First-principles data

bare monoclinic HfO2(-111), surface Hf atom (bonded to 6 O, and to O of the adsorbate; 1.4 Å below the adsorbate-free surface's top heavy atom; one of 2 alike) beside reacted CF3COOH (split into C2F3O2 (on Hf) and H (on O)), coverage 0.76 per nm² by r2SCAN ΔSCF on r2SCAN+rVV10 geometries (remark: its lab check passed, but had no case like this; other products may be lower; less sure for a transition metal in a compound) -> Hf 4f7/2 chemical shift referenced to the substrate's own Hf 4f7/2 line 0.03 eV, initial-state Hf 4f7/2 chemical shift referenced to the substrate signal -0.06 eV, relaxation contribution to the Hf 4f7/2 chemical shift with respect to the substrate peak 0.09 eV
bare Co(0001) slab, Hf atom (bonded to 10 C and 2 Cl, and to 2 Co of the surface) of intact adsorbed HfCp2Cl2, adsorption density 1.19 nm⁻² by r2SCAN ΔSCF on r2SCAN+rVV10 geometries (remark: not checked against measurements; less sure for a transition metal in a compound) -> core-level Hf 4f7/2 binding-energy shift (relative to Hf bonded to 2 Cl and 10 C in gaseous HfCp2Cl2, after adding the adsorbate-free surface's work function) -0.73 eV, initial-state part of the Hf 4f7/2 shift (relative to Hf bonded to 2 Cl and 10 C in gaseous HfCp2Cl2, after adding the adsorbate-free surface's work function) 1.76 eV, final-state (screening) part of the Hf 4f7/2 shift (relative to Hf bonded to 2 Cl and 10 C in gaseous HfCp2Cl2, after adding the adsorbate-free surface's work function) -2.49 eV